Calculated properties

r²SCAN+rVV10 gives a rearranged configuration of clean monoclinic ZrO2(001) after HF adsorption at 5.6 molecules/nm² (1.07 nm² supercell) (remark: a rebuilt layer, which a real surface needn't reach; from a provisional projection) a F-Zr ICOHP (avg.), added F attached to 2 Zr of -3.49 eV and a mean F-Zr bond order (ICOBI) for added F bonded to 2 Zr of 0.38. r²SCAN+rVV10//rev-vdW-DF2 gives the reaction HfI4(g) + 1/2 Si2Cl6(g) + 7/2 H2(g) → HfSi(s) + 3 HCl(g) + 4 HI(g) (remark: this method missed its lab check, putting depositions too far uphill) an electronic energy of reaction of 5.82 eV, a reaction free energy at 200 °C with each gas at 1 bar of 4.32 eV, a reaction free energy at 300 °C with each gas at 1 bar of 4.03 eV and a reaction free energy at 400 °C with each gas at 1 bar of 3.74 eV. HSE predicts that palladium on the indium site (Pd_In) in ordered In0.75Al0.25As [P-43m] (ordered alloy) (remark: spin-orbit coupling matters here, and is left out; less sure for a partly filled d or f shell) has a (-/0) CTL above the VBM of 0.52 eV and a (-/0) CTL below the CBM of 0.52 eV. HSE06 at r²SCAN's lattice predicts that the complex formed by carbon on the nitrogen site and titanium on the aluminum site (C_N–Ti_Al) in wurtzite AlN (trigonal C_3v center, charge q = 0) has a C-Ti bond distance at the defect site of 1.893 Å. rev-vdW-DF2 gives an ordered monolayer of the carboxylic acid C19H38O2 (R-COOH → RCOO* + H*, R = octadecyl, H* on a surface anion) on clean rutile SnO2(110) (coverage 3.11 molecules nm⁻², 2 per surface cell) (remark: this kind of calculation missed its lab check; sensitive to the slab's thickness; such tilts were far too large) an average inclination of the tails to the substrate normal of 58 degrees. PBEsol on r²SCAN geometries predicts that Re_i diffusion in tantalum nitride Ta5N6 [P63/mcm] (remark: not checked against measurements; a lower path may be missing; may be a little too low, as the path may rely on the cell's periodic images) has a migration energy in the (001) plane of 3.88 eV, an upper bound on the migration barrier for three-dimensional diffusion of 5.73 eV and a solution energy at the highest saddle point, relative to bulk Re of 8.06 eV. ωB97X-D3(BJ) gives the transition state for conversion of AlF3 and PH3 into Al(PH2)F2 and HF by homogeneous vapor-phase protonolysis (singlet pathway) an Al···F separation in the bond undergoing cleavage of 1.89 Å, a Mayer bond order of the breaking Al–F bond of 0.56, a H···P separation in the bond undergoing cleavage of 1.80 Å, a Mayer bond order of the breaking H–P bond of 0.42, a r(Al–P) for the bond being formed of 2.35 Å and a Mayer bond order (MBO) of the Al–P bond being formed of 0.86. r²SCAN+rVV10 gives monoclinic (P21/c) ZrO2 with Nd on 6.25% of the cation sites and compensating vacancies on 1.56% of the O sites (clamped to the polar phase's (111) plane at +2% biaxial strain, in its own lowest orientation, one quasi-random Zr30Nd2O63 cell) an average volume per cation of 34.49 Å3 and a mean in-plane stress (tensile positive) of -1.5 GPa. HSE predicts that interstitial platinum (Pt_i) in ordered Hf0.5Zr0.5O2 [P21] (ordered alloy) (remark: a further charge may be stable; a lower state may be missing; this method missed its lab check) has a highest stable charge state of 4 e. r²SCAN+rVV10 gives a C atom (bonded to 3 H and N; one of 3 alike) of intact adsorbed NMe3 on HfO2(-111) (monoclinic, clean surface) (adsorbate coverage of 0.76 per nm²) a shortest C–H bond of 1.09 Å, a distance from C to its farthest bonded H neighbor of 1.10 Å, a d_C-N of 1.48 Å and a vertical offset Δz from the highest non-H atom of the pre-adsorption surface of 1.7 Å. binary-encounter-Bethe (BEB) theory on G0W0 levels//ωB97X-D3(BJ) gives gaseous TiMeCl3 (name: trichloro(methyl)titanium) (remark: not checked against measurements) a total electron-impact ionization cross section at 12 eV of 0.0956 Å², a total electron-impact ionization cross section at 15 eV of 2.11 Å², a total electron-impact ionization cross section at 20 eV of 6.31 Å², a total electron-impact ionization cross section at 30 eV of 11.8 Å², a total electron-impact ionization cross section at 50 eV of 16.0 Å² and a total electron-impact ionization cross section at 70 eV of 16.7 Å². HSE06 on r²SCAN geometries predicts that an In atom (bonded to 5 O; to 6 O without the defect; 2.27 Å from the defect) at an O vacancy (charge +2; the missing O was bonded to 3 In; nearest metals In at 2.3 Å, In at 2.5 Å, In at 3.0 Å, In at 3.6 Å and In at 3.7 Å) in amorphous In-Zn-O with In:Zn = 5:1 (remark: such values missed their lab check, which had only other elements; a learned potential made the glass; includes a lasting rearrangement of the glass) has a ¹¹⁵In NQCC (C_Q) of 309 MHz. r²SCAN molecular dynamics gives one impact of a neutral 50 eV Ar atom on clean Mo(110) (θi = 75° from the normal, impact parameters b1 = 1.83 Å and b2 = 1.43 Å (both top-layer Mo), Ts = 0 K, depth = 0 at the topmost host atom, negative above) (remark: one trajectory, not a mean) a total kinetic energy of the slab atoms after 0.8 fs of 0.00 eV, a total kinetic energy of the slab atoms after 5 fs of 0.00 eV, a total kinetic energy of the slab atoms after 9.2 fs of 0.00 eV, a total kinetic energy of the slab atoms after 13.4 fs of 0.00 eV, a total kinetic energy of the slab atoms after 17.6 fs of 0.00 eV and a total kinetic energy of the slab atoms after 21.8 fs of 0.00 eV. RPBE on r²SCAN geometries predicts that Sb migration by the vacancy mechanism in Ti2CN [I41/amd] (an ordered alloy, on Ti's site, paired with a vacancy of Ti) (remark: the same calculation in r2SCAN missed its lab check) has an activation energy for diffusion with a frozen-in vacancy concentration of 3.70 eV. PBEsol on r²SCAN geometries predicts that cadmium on the ruthenium site (Cd_Ru) in Ru-Ti compound RuTi [Pm-3m] (chemical-potential range limited by precipitation of the pure elements or by vacancies forming spontaneously, without other compounds as competing phases) (remark: not checked against measurements) has a solution energy of Cd under Ru-rich conditions, relative to bulk Cd of 2.45 eV and a solution energy of Cd under Ti-rich conditions, relative to bulk Cd of 0.94 eV. r²SCAN predicts that Cd_i diffusion in molybdenum silicide Mo3Si [Pm-3n] has a Bader charge of Cd in the lowest-energy configuration of -0.33 e, a μ(Cd) in the lowest-energy state of 0 μB, a ΔV_rel (ground state) of 27.2 Å3, a minimum Cd-Si distance in the ground state of 2.52 Å and a minimum Cd-Mo distance in the ground state of 2.76 Å.